Simulation summary

Q: What does r2SCAN give for the hcp Ru (21-31) twin grain boundary with Ag solute atoms (on Ru sites, solute coverage 1.07 atoms/nm²)?
A: The shortest Ag-Ru distance is 2.66 Å, the Bader charge of the Ag solute is -0.12 e and the expansion normal to the boundary, relative to the clean one is 0.05 Å.